Computed values

Compound	Case	Functional	Remark	Result
the gas-phase reaction cyclo[CH2CH2CH2CH2CH2CH2CH2CH2] → cyclo[CH2CH2CH2CH2CH2CH2CHCH] + H2	-	optB88-vdW//PBE0-D3(BJ)	the same calculation in ωB97M-V missed its lab check on main-group barriers	enthalpy barrier at 298 K for one step 439.8 kJ/mol
gas-phase reaction TiMe4 + H2O → TiMe3(OH) + CH4	-	CCSD(T)//PBE0-D3(BJ)	not checked against measurements; the barrier from the reactants' complex may be much higher	ΔH‡ (298 K), one step, relative to separated reactants 7.6 kJ/mol
the gas-phase oxidative addition PtCl2(CO)2 + SiH4 → PtH(SiH3)Cl2(CO)2	-	PBE0-D3(BJ)//ωB97X-D3(BJ)	the same calculation in ωB97M-V missed its lab check on activation energies	enthalpy of activation at 298 K (singlet pathway, from separated reactants) 86.6 kJ/mol
gas-phase reaction SnH3(NEtMe) → SnH3(NHMe) + C2H4	-	r²SCAN-D4//PBE0-D3(BJ)	not checked against measurements	one-step enthalpic barrier at 298 K 242.6 kJ/mol
HfCl<sub>4</sub> + HI → HfCl<sub>3</sub>I + HCl (gas-phase protonolysis)	-	ωB97M-V//ωB97X-D3(BJ)	this method missed its lab check on activation energies	enthalpy of activation at 298 K (singlet pathway, from separated reactants) 40.9 kJ/mol
gas-phase reaction InH2(OEt) → InH3 + MeCHO	-	ωB97M(2)//PBE0-D3(BJ)	not checked against measurements	one-step enthalpic barrier at 298 K 108.3 kJ/mol
gas-phase silylation Co(tmeda)Cl2 + Si2H6 → Co(tmeda)(SiH3)Cl + SiH3Cl	tmeda: tetramethylethylenediamine	PW6B95-D3(BJ)//ωB97X-D3(BJ)	not checked against measurements	transition-state enthalpy relative to the free reactants at 298 K for the quartet pathway 108.4 kJ/mol
the gas-phase reaction Sb(OiPr)3 → Sb(OH)(OiPr)2 + propene	-	CCSD(T)//PBE0-D3(BJ)	not checked against measurements	one-step enthalpic barrier at 298 K 246.3 kJ/mol
gas-phase reaction AlCl2(StBu) → AlCl2(SH) + Me2C=CH2	-	PBE0-D3(BJ)	not checked against measurements	one-step enthalpic barrier at 298 K 190.4 kJ/mol; activation entropy ΔS‡ at T = 298 K and p = 1 bar for a single step 27 J/(mol K)
the gas-phase reaction Zr(N(CH3)2)4 + HOSiH2OSiH2OH → Zr(OSiH2OSiH2OH)(N(CH3)2)3 + HN(CH3)2	path: proton relay through the neighboring OH; second reactant: a molecular model of a pair of neighbouring silanols; surface modeled: silica	ωB97M-V//ωB97X-D3(BJ)	not checked against measurements; the direct proton transfer may be lower	enthalpy of activation at 298 K (singlet pathway, from separated reactants) -73.0 kJ/mol
the gas-phase oxidative addition Ru(CO)4 + H2O → RuH(OH)(CO)4	-	PBE0-D3(BJ)//ωB97X-D3(BJ)	the same calculation in ωB97M-V missed its lab check on activation energies	enthalpy of activation at 298 K (singlet pathway, from separated reactants) 84.3 kJ/mol
gas-phase silylation reaction Ta(CH<sub>3</sub>)<sub>3</sub>Cl<sub>2</sub> + SiH<sub>4</sub> → Ta(SiH<sub>3</sub>)(CH<sub>3</sub>)<sub>2</sub>Cl<sub>2</sub> + CH<sub>4</sub>	-	CCSD(T)//ωB97X-D3(BJ)	not checked against measurements; its basis overbinds saddles with such heavy atoms, so the barrier is probably too low	enthalpy of activation at 298 K (singlet pathway, from separated reactants) 115.9 kJ/mol
gas-phase reaction MoHBr3 → MoBr2 + HBr	-	ωB97M-V	not checked against measurements; unsure, as CCSD(T) disagrees; spin-contaminated; the products need a change of spin	one-step enthalpic barrier at 298 K 235.8 kJ/mol; single-step barrier height in Gibbs free energy at 298 K and 1 bar 228 kJ/mol; single-step barrier height in Gibbs free energy at 500 K and 1 bar 223 kJ/mol; single-step barrier height in Gibbs free energy at 700 K and 1 bar 219 kJ/mol; activation entropy ΔS‡ at T = 298 K and p = 1 bar for a single step 28 J/(mol K)
gas-phase reaction AlBr3 + HF → AlFBr2 + HBr	-	ωB97M-V//PBE0-D3(BJ)	not checked against measurements; the saddle lies below the separated products; the reactants first form a complex; the barrier from the reactants' complex may be much higher	ΔH‡ (298 K), one step, relative to separated reactants -35.8 kJ/mol; one-step free-energy barrier at T = 298 K and p = 1 bar, measured from the isolated reactants 4 kJ/mol; one-step free-energy barrier at T = 500 K and p = 1 bar, measured from the isolated reactants 33 kJ/mol; one-step free-energy barrier at T = 700 K and p = 1 bar, measured from the isolated reactants 61 kJ/mol
gas-phase abstraction Ni(dmap)2 + OH → Ni(CH3N(CH3)CH2CH(CH2)O)(dmap) + H2O	dmap: 1-dimethylamino-2-propoxide	r²SCAN-D4//ωB97X-D3(BJ)	the same calculation in ωB97M-V missed its lab check on activation energies	298 K activation enthalpy for the doublet channel measured from the separated-reactant asymptote -48.0 kJ/mol
gas-phase silylation reaction Al(CH<sub>3</sub>)<sub>3</sub> + SiH<sub>4</sub> → Al(SiH<sub>3</sub>)(CH<sub>3</sub>)<sub>2</sub> + CH<sub>4</sub>	-	PW6B95-D3(BJ)//ωB97X-D3(BJ)	not checked against measurements	enthalpy of activation at 298 K (singlet pathway, from separated reactants) 119.9 kJ/mol
the gas-phase abstraction BCl3 + CH3 → BCl2 + CH3Cl	-	PW6B95-D3(BJ)//ωB97X-D3(BJ)	the same calculation in ωB97M-V missed its lab check on activation energies; the saddle lies below the separated products	298 K activation enthalpy for the doublet channel measured from the separated-reactant asymptote 130.8 kJ/mol
gas-phase reaction Ta(NtBu)H(NEt2)2 → Ta(NtBu)(NEt2) + HNEt2	-	r²SCAN-D4//PBE0-D3(BJ)	not checked against measurements; the saddle lies below the separated products	one-step enthalpic barrier at 298 K 239.1 kJ/mol
gas-phase reaction AlMe2(OMe) → AlHMe2 + HCHO	-	ωB97M(2)//PBE0-D3(BJ)	not checked against measurements; the saddle lies below the separated products	one-step enthalpic barrier at 298 K 189.4 kJ/mol
gas-phase reaction InBr3 + H2S → InBr2(SH) + HBr	-	CCSD(T)//PBE0-D3(BJ)	not checked against measurements; the saddle lies below the separated products; the barrier from the reactants' complex may be much higher	ΔH‡ (298 K), one step, relative to separated reactants 17.7 kJ/mol
gas-phase reaction GaEt3 → GaHEt2 + C2H4	-	r²SCAN-D4//PBE0-D3(BJ)	the same calculation in ωB97M-V missed its lab check	one-step enthalpic barrier at 298 K 123.3 kJ/mol
gas-phase reaction SbH2(NHtBu) → SbH + tBuNH2	-	ωB97M-V//PBE0-D3(BJ)	not checked against measurements; the products need a change of spin	one-step enthalpic barrier at 298 K 179.5 kJ/mol; single-step barrier height in Gibbs free energy at 298 K and 1 bar 179 kJ/mol; single-step barrier height in Gibbs free energy at 500 K and 1 bar 180 kJ/mol; single-step barrier height in Gibbs free energy at 700 K and 1 bar 181 kJ/mol
gas-phase reaction AsI3 + H2O → AsI2(OH) + HI	-	ωB97M-V//PBE0-D3(BJ)	not checked against measurements; the barrier from the reactants' complex may be much higher	ΔH‡ (298 K), one step, relative to separated reactants 72.9 kJ/mol; one-step free-energy barrier at T = 298 K and p = 1 bar, measured from the isolated reactants 114 kJ/mol; one-step free-energy barrier at T = 500 K and p = 1 bar, measured from the isolated reactants 143 kJ/mol; one-step free-energy barrier at T = 700 K and p = 1 bar, measured from the isolated reactants 172 kJ/mol
gas-phase reaction GaH2Br → GaH + HBr	-	ωB97M-V//PBE0-D3(BJ)	not checked against measurements	one-step enthalpic barrier at 298 K 215.7 kJ/mol; single-step barrier height in Gibbs free energy at 298 K and 1 bar 213 kJ/mol; single-step barrier height in Gibbs free energy at 500 K and 1 bar 211 kJ/mol; single-step barrier height in Gibbs free energy at 700 K and 1 bar 209 kJ/mol
gas-phase silylation reaction Al(CH<sub>3</sub>)<sub>2</sub>Cl + SiHCl<sub>3</sub> → Al(SiCl<sub>3</sub>)(CH<sub>3</sub>)Cl + CH<sub>4</sub>	-	ωB97M-V//ωB97X-D3(BJ)	not checked against measurements	enthalpy of activation at 298 K (singlet pathway, from separated reactants) 143.0 kJ/mol
gas-phase reaction HfCl4 + SiH3OH → Hf(OSiH3)Cl3 + HCl	second reactant: a molecular model of a lone silanol, in its smallest model; surface modeled: silica	r²SCAN-D4//ωB97X-D3(BJ)	not checked against measurements; the saddle lies below the separated products	enthalpy of activation at 298 K (singlet pathway, from separated reactants) -14.3 kJ/mol
gas-phase reaction IrCl3 + H2 → IrHCl2 + HCl	-	r²SCAN-D4//ωB97M-V	not checked against measurements; oxidative addition wasn't searched	ΔH‡ (298 K), one step, relative to separated reactants 22.6 kJ/mol
gas-phase reaction Si(CH3)2(N(CH3)2)2 + Si(OCH3)(OSiH3)3 → Si(CH3)2(N(CH3)2)(OSi(OSiH3)3) + N(CH3)3	second reactant: a molecular model of a methoxy group; surface modeled: silica	PBE0-D3(BJ)//ωB97X-D3(BJ)	not checked against measurements	enthalpy of activation at 298 K (singlet pathway, from separated reactants) 264.2 kJ/mol
gas-phase reaction HfH4 + NH3 → HfH3(NH2) + H2	-	PBE0-D3(BJ)	not checked against measurements; the reactants first form a complex; the barrier from the reactants' complex may be much higher	ΔH‡ (298 K), one step, relative to separated reactants -33.4 kJ/mol; ΔS^‡ of the elementary step at 298 K and 1 bar, vs. separated reactants -120 J/(mol K)
NiCl<sub>2</sub> + HCOOH → Ni(HCOO)Cl + HCl (gas-phase protonolysis)	-	PBE0-D3(BJ)//ωB97X-D3(BJ)	the same calculation in ωB97M-V missed its lab check on activation energies; the saddle lies below the separated products	activation enthalpy at 298 K relative to the separated reactants on the triplet surface -26.7 kJ/mol
gas-phase reaction Ru(EtCp)Me(CO)2 + SiH4 → Ru(EtCp)H(CO)2 + SiH3Me	-	r²SCAN-D4//PBE0-D3(BJ)	not checked against measurements; oxidative addition wasn't searched	ΔH‡ (298 K), one step, relative to separated reactants 197.6 kJ/mol
the gas-phase reaction Ir(EtCp)(chd) → Ir(CH3)(chd) + cyclo[C(CH2)CHCHCHCH]	chd: 1,3-cyclohexadiene	RPBE//PBE0-D3(BJ)	the same calculation in ωB97M-V missed its lab check on main-group barriers	enthalpy barrier at 298 K for one step 292.6 kJ/mol